Formula, Symmetry, Case, Theory, Result
TlI-type SnS, -, +1.6% axial strain in the [010] direction, r²SCAN+rVV10, longest Sn bond length in the first coordination shell 2.891 Å; strain averaged over the two transverse directions -0.131 %
triclinic As3 Cd2 P1 Pb1 Sn1, No. 1, (001) plane strained biaxially by +3%, GGA-PBEsol, longest Sn bond length in the first coordination shell 2.644 Å; ε⊥ (normal to the (001) plane) -3.690 %
orthorhombic ordered Sn3Te0.5Se0.5, No. 25, (010) plane strained biaxially by +0.8%, GGA-PBEsol, longest Sn bond length in the first coordination shell 3.170 Å; ε⊥ (normal to the (010) plane) -0.193 %
orthorhombic Mg1 Pb1 Sn1 Te3, No. 44, (100) plane strained biaxially by +2%, HSE, longest Sn bond length in the first coordination shell 3.329 Å; ε⊥ (normal to the (100) plane) -1.253 %
orthorhombic Ag1 S3 Sn1 Tl1, No. 63, -, r²SCAN, longest Sn bond length in the first coordination shell 3.026 Å
monoclinic Hf1 S2 Se4 Sn2, No. 8, +1.6% axial strain in the [010] direction, HSE06+D3, longest Sn bond length in the first coordination shell 2.729 Å; strain averaged over the two transverse directions -0.443 %